Relaxed structures from a DFT study of one Y atom on free-standing graphene with a six-atom hole (one ring) whose 6 rim atoms each carry one F

They can include metastable forms and reference structures, such as a clean host or a free molecule. Learned potentials proposed many of the starting structures, and made any amorphous part.

A slab (C66F6Y, net moment 1 μB), relaxed in r2SCAN+rVV10:
73
Lattice="14.7285 0 0 -7.3642 12.7552 0 0 0 14" pbc="T T F"
F 7.362 10.815 5.402
F 1.495 0.859 5.684
F 13.23 0.858 5.687
C 2.543 1.47 6.241
C 12.183 1.469 6.247
C -0.001 7.088 6.346
C -1.223 9.207 6.344
C 1.221 9.207 6.346
C -0.001 9.918 6.326
C -1.226 4.966 6.402
C 1.225 4.966 6.399
C -2.459 5.668 6.444
C -0.001 5.672 6.376
C 2.457 5.668 6.442
C -2.455 7.08 6.415
C 2.453 7.081 6.416
C -1.227 7.793 6.352
C 1.224 7.793 6.353
C -2.449 9.916 6.402
C 2.446 9.916 6.407
C -2.442 11.331 6.399
C -0.001 11.339 6.363
C 2.44 11.331 6.405
C -1.223 12.05 6.408
C 1.221 12.05 6.411
C 3.697 0.722 6.461
C 6.142 0.708 6.537
C 8.584 0.708 6.54
C 11.03 0.721 6.467
C 2.466 2.839 6.476
C 12.261 2.838 6.48
C -1.226 3.554 6.51
C 1.224 3.554 6.507
C -3.68 7.786 6.504
C 3.677 7.786 6.507
C -3.665 9.201 6.499
C 3.663 9.201 6.505
C 7.363 9.951 6.523
C -3.666 12.045 6.511
C 3.664 12.044 6.519
C 4.92 1.425 6.569
C 7.363 1.417 6.587
C 9.806 1.424 6.575
C 4.914 2.838 6.607
C 7.363 2.835 6.645
C 9.812 2.838 6.613
C 3.69 3.544 6.588
C 6.141 3.547 6.649
C 11.037 3.544 6.593
C 3.681 4.963 6.573
C 11.045 4.962 6.576
C 4.906 5.666 6.633
C 9.82 5.666 6.633
C 4.903 7.08 6.623
C 9.823 7.08 6.621
C 0 2.937 6.74
C 8.585 3.547 6.652
C 6.137 4.958 6.67
C 8.589 4.958 6.671
C 7.363 5.669 6.681
C 7.363 7.078 6.681
C 6.132 7.789 6.685
C 8.594 7.789 6.682
C 6.13 9.199 6.702
C 8.596 9.2 6.7
C -4.89 9.901 6.673
C 4.887 9.901 6.679
C -4.781 11.283 6.77
C 4.778 11.282 6.778
F 0 1.731 7.332
F -5.869 11.942 7.369
F 5.869 11.942 7.372
Y 7.364 10.687 8.598

A slab (C66F6Y), relaxed in r2SCAN+rVV10:
73
Lattice="14.7285 0 0 -7.3642 12.7552 0 0 0 14" pbc="T T F"
F 1.512 0.876 5.371
F 13.209 0.879 5.357
F 7.361 11.005 5.364
C 2.551 1.477 5.979
C 12.172 1.476 5.965
C -1.225 9.21 6.049
C 7.361 9.806 5.974
C -1.23 4.973 6.119
C 1.228 4.973 6.126
C -0.002 5.676 6.089
C -2.458 7.085 6.112
C -0.001 7.091 6.052
C 2.455 7.086 6.117
C -1.229 7.796 6.05
C 1.225 7.796 6.053
C -3.674 9.203 6.116
C 1.222 9.21 6.052
C 3.671 9.205 6.124
C -2.452 9.919 6.082
C -0.002 9.922 6.05
C 2.448 9.919 6.088
C -2.444 11.334 6.118
C -0.001 11.341 6.112
C 2.442 11.334 6.119
C 3.695 0.721 6.216
C 11.029 0.72 6.205
C 2.47 2.845 6.219
C 12.255 2.844 6.207
C -1.235 3.558 6.219
C 1.23 3.559 6.229
C -2.463 5.673 6.166
C 2.458 5.673 6.173
C -3.685 7.79 6.165
C 3.68 7.79 6.173
C 6.135 9.193 6.215
C 8.586 9.193 6.212
C -4.904 9.908 6.219
C 4.897 9.91 6.226
C -3.669 12.048 6.222
C 3.666 12.046 6.217
C -1.225 12.051 6.167
C 1.22 12.051 6.166
C 6.14 0.708 6.326
C 8.585 0.708 6.322
C 3.68 4.967 6.333
C 11.043 4.965 6.322
C 4.903 7.084 6.332
C 9.821 7.083 6.324
C 4.917 1.426 6.359
C 7.361 1.417 6.388
C 9.806 1.424 6.35
C 4.913 2.839 6.406
C 9.811 2.839 6.397
C -0.003 2.959 6.414
C 3.689 3.551 6.362
C 11.033 3.551 6.351
C 4.904 5.671 6.396
C 9.817 5.671 6.387
C 7.361 7.08 6.404
C 6.133 7.784 6.36
C 8.588 7.783 6.357
C -4.797 11.271 6.399
C 4.801 11.278 6.41
C 7.361 2.836 6.457
C 6.138 3.547 6.458
C 8.584 3.547 6.453
C 6.135 4.961 6.461
C 8.589 4.961 6.456
C 7.361 5.665 6.458
F -0.014 1.7 7.009
F -5.9 11.906 7.011
F 5.888 11.917 7.002
Y -7.267 12.69 8.643

A slab (C66F6Y), relaxed in r2SCAN+rVV10:
73
Lattice="14.7285 0 0 -7.3642 12.7552 0 0 0 14" pbc="T T F"
F 1.393 0.935 5.163
F 7.25 11.081 5.163
F 13.337 0.803 5.515
C 0.008 7.087 5.649
C -1.221 7.79 5.644
C 1.234 7.79 5.635
C -1.217 9.206 5.63
C 1.23 9.204 5.648
C 0.007 9.916 5.644
C 2.561 1.494 5.707
C 0.009 5.675 5.736
C -2.448 7.078 5.725
C 2.466 7.079 5.696
C -3.67 9.203 5.69
C 7.35 9.79 5.707
C -2.446 9.915 5.654
C 2.454 9.909 5.735
C -2.441 11.331 5.689
C 0.01 11.335 5.724
C 3.7 0.701 5.804
C -1.215 4.969 5.825
C 1.242 4.979 5.777
C -2.45 5.666 5.829
C 2.473 5.672 5.769
C -3.674 7.787 5.76
C 3.688 7.777 5.769
C 3.673 9.188 5.776
C 8.606 9.199 5.804
C -4.884 9.934 5.767
C 2.453 11.322 5.824
C -3.682 12.017 5.767
C -1.217 12.043 5.759
C 1.231 12.043 5.828
C 6.15 0.699 5.91
C 4.923 1.416 5.937
C 2.486 2.861 5.921
C 3.696 4.966 5.93
C 4.911 7.07 5.931
C 9.833 7.079 5.912
C 8.599 7.783 5.938
C 6.129 9.171 5.921
C -4.892 11.327 5.902
C 8.598 0.699 5.994
C 7.372 1.408 6.004
C 12.208 1.454 5.95
C 4.927 2.832 5.998
C 6.152 3.539 6.048
C 1.252 3.582 5.976
C 3.709 3.556 5.984
C 6.15 4.952 6.049
C 11.058 4.958 5.995
C 4.919 5.663 5.981
C 7.375 5.657 6.049
C 9.83 5.666 6.005
C 7.375 7.072 5.999
C 6.139 7.764 5.985
C 4.888 9.879 5.976
C 11.05 0.698 6.074
C 9.819 1.412 6.097
C 7.376 2.827 6.067
C 9.829 2.828 6.11
C 12.284 2.835 6.075
C 8.599 3.538 6.092
C 11.051 3.545 6.098
C -1.212 3.565 6.051
C 8.604 4.953 6.068
C 3.67 12.021 6.05
C 0.032 3.01 6.281
C 4.773 11.221 6.28
Y -6.731 12.389 6.911
F 0.079 1.859 7.077
F 5.793 11.757 7.077
F -6.351 12.168 8.837

A slab (C66F6Y, net moment 1 μB), relaxed in r2SCAN+rVV10:
73
Lattice="14.7285 0 0 -7.3642 12.7552 0 0 0 14" pbc="T T F"
F -5.962 11.845 4.994
F 0.208 2.025 5.367
Y 0.728 0.373 6.367
F 13.151 0.71 7.135
F 7.343 11.091 7.445
C 2.49 1.375 7.694
C -4.785 11.266 7.707
C 3.714 0.705 7.801
C 12.162 1.411 7.778
C -3.659 9.171 7.817
C -1.207 9.167 7.844
C 8.606 9.161 7.847
C 7.367 9.775 7.818
C -4.889 9.896 7.767
C -2.435 9.881 7.813
C -2.42 11.296 7.814
C -3.638 12.022 7.752
C 2.493 2.761 7.94
C -1.208 4.925 7.911
C 1.247 4.923 7.932
C -2.441 5.629 7.932
C 0.018 5.627 7.904
C -2.439 7.044 7.885
C 0.017 7.046 7.878
C 2.474 7.044 7.936
C -3.664 7.752 7.894
C -1.208 7.753 7.856
C 1.241 7.752 7.895
C 1.235 9.164 7.907
C 0.014 9.875 7.877
C 0.016 11.298 7.919
C -1.2 12.011 7.91
C 6.16 0.671 8.004
C 4.938 1.387 7.978
C 12.282 2.785 7.957
C -1.206 3.509 7.985
C 1.26 3.51 8.009
C 3.705 3.497 8.037
C 3.701 4.919 8.047
C 11.065 4.922 8.046
C 2.479 5.63 7.957
C 9.841 7.044 7.992
C 3.697 7.752 7.992
C 8.609 7.751 7.998
C 3.686 9.172 8.003
C 2.46 9.874 7.969
C 2.452 11.287 7.994
C 1.232 12.008 7.991
C 8.594 0.665 8.106
C 11.027 0.671 8.06
C 7.378 1.378 8.1
C 9.814 1.385 8.148
C 4.934 2.799 8.053
C 7.38 2.801 8.138
C 9.829 2.799 8.132
C 6.159 3.51 8.119
C 8.602 3.511 8.144
C 11.057 3.5 8.085
C 6.158 4.923 8.134
C 8.607 4.924 8.125
C 4.924 5.63 8.1
C 7.382 5.629 8.126
C 9.84 5.631 8.07
C 4.921 7.044 8.087
C 7.382 7.049 8.084
C 6.154 7.749 8.106
C 6.148 9.169 8.067
C 4.905 9.884 8.15
C 3.665 11.995 8.124
C 0.025 2.899 8.166
C 4.807 11.251 8.394
F 0.012 1.599 8.578
F 5.822 11.884 9.006
